Task: estimate the PBEsol result for a (101)-oriented Al1 As1 Zr4 surface (P4/mcc) (6.3 Å thick layer).
Answer: surface energy 1.92 J/m2

Task: estimate the r2SCAN result for Ni substituting for Au in MgYAu2 (Fm-3m) (1 in 16).
Answer: density of states within about 0.4 eV of the Fermi level 0.513 states/eV per atom

Q: What does LDA give for As incorporated on the O sublattice (3-fold site) in m-HfO₂ (site fraction 1/16)?
A: The net spin moment of the cell is 1 μB and the largest spin moment on one atom is 0.309 μB.

Q: What does PBEsol give for a (010)-oriented Cd1 Mg2 Se3 surface (Cc) (12.7 Å thick layer)?
A: The surface energy is 0.43 J/m2.